Calculated properties

C7H7N3O in P21/c by r2SCAN+rVV10 → energy above hull (E_hull) 264 meV atom⁻¹, cohesive energy of the solid 4.94 eV per atom, density ρ 1.54 g/cm³